First-principles data

Crystal & Space group & Method & Shear modulus [GPa] & Young's modulus [GPa] \\
\hline
cubic Ba2CaMoO6 & Fm-3m & r2SCAN+rVV10 & 72 & 181 \\